Computed values

A neutral B atom on Ge's site in Cl-covered Ge(110) (1.36 nm² cell) was studied in rev-vdW-DF2//r²SCAN+rVV10 (remark: r2SCAN+rVV10 missed its lab check; includes the strain of a crowded layer), where its segregation energy from the sixth atomic layer to the top atomic layer (negative if favourable) equals -0.49 eV, its segregation energy from the sixth atomic layer to the second atomic layer (negative if favourable) equals -0.23 eV, its segregation energy from the sixth atomic layer to the third atomic layer (negative if favourable) equals -0.09 eV, its segregation energy from the sixth atomic layer to the fourth atomic layer (negative if favourable) equals -0.06 eV and its segregation energy from the sixth atomic layer to the top atomic layer, with that site's Cl gone to the gas as ½ Cl2 (negative if favourable) equals 1.31 eV.

A neutral As atom on Ge's site in Ge(110):H (in-plane supercell area 1.36 nm²) was studied in rev-vdW-DF2//r²SCAN+rVV10 (remark: r2SCAN+rVV10 missed its lab check), where its segregation energy from the sixth atomic layer to the top atomic layer (negative if favourable) equals 0.30 eV, its segregation energy from the sixth atomic layer to the second atomic layer (negative if favourable) equals 0.09 eV, its segregation energy from the sixth atomic layer to the third atomic layer (negative if favourable) equals 0.03 eV, its segregation energy from the sixth atomic layer to the fourth atomic layer (negative if favourable) equals 0.00 eV and its segregation energy from the sixth atomic layer to the top atomic layer, with that site's H gone to the gas as ½ H2 (negative if favourable) equals -1.10 eV.